Simulation summary

NiCl2(10-14), reaction Ni* + 2 Cl* + 2 C2H6(g) → Ni vacancy + Ni(C2H5)2(g) + 2 HCl(g) at a top Ni atom (originally bonded to 5 Cl), 1.44 nm² cell / RPBE//r2SCAN+rVV10 (remark: r2SCAN+rVV10 missed its lab check on which materials etch; its electronic state is in doubt) / overall reaction energy per atom removed: 4.21 eV
solid Al2O3 (R-3c), etch reaction 1/2 Al2O3(s) + 3 HCl(g) + pyridine(g) → AlCl3(py)(g) + 1.5 H2O(g) (py = pyridine) / rev-vdW-DF2//r2SCAN+rVV10 (remark: only r2SCAN+rVV10 has a lab check's verdict) / overall reaction energy per atom removed: -0.34 eV